Q: What does LAK on r2SCAN geometries give for a Zn atom (bonded to 3 O at 1.89 to 1.93 Å) in amorphous-phase InGaZnO4 (quenched sample no. 1, free of defects) (remark: such values missed their lab check; a learned potential made the glass)?
A: The ⁶⁷Zn quadrupole coupling C_Q (eQV_zz/h) is 51.3 MHz.